First-principles data

r²SCAN on r²SCAN+rVV10 geometries predicts that a surface Si atom (bonded to 3 Ge, and to Cl of the adsorbate; 0.5 Å below the adsorbate-free surface's top heavy atom) beside reacted BCl3 (split into BCl2 (on Ge) and Cl (on Si)) on bare Si0.5Ge0.5(100), with buckled dimers (p(2×2)) (coverage 0.82 per nm²) (remark: one random arrangement of the alloy; other products may be lower) has an atoms-in-molecules (AIM) charge on Si in the ground state of 0.91 e and a QTAIM charge of Si in the presence of the core hole, including the hole's charge of 0.11 e. RPBE//r²SCAN+rVV10 predicts that the reaction O-H* + O-SiH(NMe2)2* → (O)2SiH(NMe2)* + HNMe2 (later ligand exchange; following O-H* + SiH(NMe2)3 → O-SiH(NMe2)2* + HNMe2; the grafted Si is bonded to one O of the surface) on (0001)-oriented α-Al<sub>2</sub>O<sub>3</sub> with a hydroxylated surface, 15.3 bridge-bonded OH per nm² (1.37 nm² simulation cell) (remark: not checked against measurements; other bonds change too; the by-product is still bonded) has a pre-desorption reaction energy (to adsorbed products) of 0.40 eV and a desorption energy E<sub>des</sub> (gaseous product) of -0.69 eV. HISS predicts that a regular As-As bond with 2 added F atoms near the Al<sub>2</sub>O<sub>3</sub>/As-terminated In<sub>0.5</sub>Ga<sub>0.5</sub>As(001) interface (depth 1.2 Å in the In<sub>0.5</sub>Ga<sub>0.5</sub>As, upper As-terminated (001) face against Al<sub>2</sub>O<sub>3</sub>, interface 1) (remark: one site in one model; a metastable level in HSE06; the passivant doesn't stay bonded at the defect; includes a wider rearrangement of the stack; the same calculation in HSE06 missed its lab check) has an ε(+2/+1) − E<sub>VBM</sub>, In<sub>0.5</sub>Ga<sub>0.5</sub>As of 0.68 eV. rev-vdW-DF2 gives the band of the rock of CH3 bonded to Si (mixed with the antisymmetric Si-C stretch of CH3 bonded to Si; the 3rd highest in wavenumber of 3 such; 3 modes per cell) at the reacting site after the step SiMe3(NMe2) → SiMe3* + NMe2* on Mo(110), with half a layer of O in threefold hollows (2×1) (1.1 nm² cell) (remark: such values missed their lab check in r2SCAN+rVV10; the product may have lower forms) an intensity-weighted ⟨ν̃_harm⟩ of 665 cm⁻¹. optB88-vdW//rev-vdW-DF2 gives the reaction CH2CCH2* → CH2CCH* + H* on Al/Cu-terminated η2-CuAl(001) (axes b < c < a) (remark: not checked against measurements) a ΔE of reaction with adsorbates at infinite separation of 0.79 eV. ωB97M-V/SMD//B3LYP-D4 with no outer waters predicts that the reaction [Ti(H<sub>2</sub>O)<sub>6</sub>]³⁺ + NH<sub>2</sub>OH ⇌ [Ti(NH<sub>2</sub>OH)(H<sub>2</sub>O)<sub>5</sub>]³⁺ + H<sub>2</sub>O in aqueous solution (ligand, in any protonation state: hydroxylamine) (remark: this method missed its lab check; the method's mean absolute error on like measurements is 9.3 log units) has a base-10 logarithm of the binding constant K at 25 °C of 6.0 and a Δ<sub>r</sub>G° at 25 °C of -34.4 kJ/mol. r²SCAN + T-matrix and Boltzmann transport gives interstitial Si in wurtzite GaN [P63mc] (charge +2, no free-carrier scattering, 1e20 defects/cm³, averaged over directions) (remark: this method missed its lab check on dopants that give free carriers; the defect's scattering is probably a little low; its structure depends on the supercell's size) a phonon thermal conductivity k<sub>ph</sub> at room temperature for a Casimir length of 20 nm of 13.9 W m-1 K-1, a phonon thermal conductivity k<sub>ph</sub> at room temperature for a Casimir length of 100 nm of 27.2 W m-1 K-1 and a phonon thermal conductivity k<sub>ph</sub> at room temperature for a Casimir length of 1000 nm of 51.8 W m-1 K-1. B3LYP-D4/C-PCM predicts that the aqueous cleavage of the Si-N bond of SiF3-N(SiH3)2 (a cluster model of silicon nitride) by OH⁻ (no further explicit waters, etchant at 1 mol/L, associative path) (remark: this method missed its lab check; with so few waters the barrier may be far off; ωB97M-V's Si-N barriers are far below those from measured etch rates) has a Gibbs free energy increase at 25 °C between the two points that define the ωB97M-V barrier of 99.5 kJ/mol. RPBE predicts that an O adatom on Ir(110) (remark: the same calculation in r2SCAN+rVV10 missed its lab check on barriers) has a ΔE<sub>hop</sub>, easy direction of 0.678 eV and an adatom migration barrier for hopping in the second most favourable direction of 1.098 eV. r²SCAN with half a core hole predicts that an O atom (neighbours Ga at 1.82 Å (which has 4 O), Ga at 1.87 Å (4 O), In at 2.15 Å (5 O)) in amorphous In-Ga-Zn oxide (In:Ga:Zn = 1:3:2) (defect-free, quenched sample 7, 1 eV broadening, energy scale calibrated to ZnO's measured peak) (remark: not checked against measurements; a learned potential made the glass) has an O K-edge XANES peak height (absolute cross section, peak 1 of 3) of 0.98 Mb, a σ<sub>abs</sub> at O K-edge peak 2 of 3 of 0.98 Mb and a peak absorption cross section σ<sub>peak</sub> at the oxygen K edge (3rd peak out of 3) of 0.51 Mb. r²SCAN+rVV10 gives a free-standing (101) film of 8 cation layers cut from polar orthorhombic (Pca21) ZrO2 (polar axis c, with 1 HF taken up on each face per 37 Å² cell) (remark: the same calculation in HSE06 missed its lab check; it may have no barrier to the lower form; sensitive to the arrangement of H; only metastable; the k-mesh can miss a band edge) an ionization energy (IE) from the bulk VBM at the face with positive polarization charge of 6.74 eV and an E<sub>vac</sub> − E<sub>VBM</sub>(bulk) at the negative polar surface of 8.69 eV. RPBE predicts that diffusion of manganese atoms along the Σ9 coincidence-site-lattice symmetric tilt boundary (114)[1-10] in fcc copper (remark: the same calculation in r2SCAN missed its lab check) has a ΔE<sub>seg</sub> (reference: most stable solute site in bulk Cu, negative = segregation favored) of -0.19 eV.